Simulation summary

aqueous [Mn(C2H6O7P2)(H2O)4]⁺, octahedral, quintet, ligand bound by 2 phosphoryl O, protonated at alcohol O and phosphoryl O ×2; ligand, in any protonation state: 1-hydroxyethane-1,1-diphosphonate by ωB97M-V/SMD//B3LYP-D4 with no outer waters -> lowest Wiberg bond order from Mn to the ligand's phosphoryl O 0.51, highest Wiberg index of the Mn–O(phosphoryl) bonds to the ligand 0.52, WBI_min(Mn–OH2) 0.16, maximum Mn–OH₂ Wiberg bond index 0.30